We ran DFT (PBEsol) on NiTa2O6 [Cmmm] (remark: not the ground state) and found that its calculated band gap is 0.17 eV.
We ran HSE06 hybrid DFT on SnGeSeTe [Pm] and found that its calculated band gap is 0.83 eV.
When KTmO₂ [R3̄m] is calculated with OFR2, the calculated band gap is 0.00 eV.
We ran rMS-RPBEl on Cu₂HgPbSe₂Te₂ [C2] (-3% uniaxial strain along [001]) and found that its calculated band gap is 0.00 eV.